DFT results

formula & symmetry & method & computed electronic band gap [eV] \\
\hline
MgVSiO₄ & Imma & HSE06 & 3.93 \\
Y₄MnFe₃O₁₂ & Pc & HSE06 & 2.65 \\